## plutonium vanadium nitride (Pu<sub>3</sub>V<sub>2</sub>N<sub>6</sub>) [I4/mmm, #139]
DFT (r2SCAN) results
cell volume per atom: 13 A^3/atom

## scandium cobalt ruthenium phosphide (ScCoRuP<sub>2</sub>) [I-4m2, #119]
DFT (r2SCAN) results
average net Bader charge per Sc atom: 1.62 e
average net Bader charge per Co atom: 0.02 e
average net Bader charge per Ru atom: -0.38 e
average net Bader charge per P atom: -0.63 e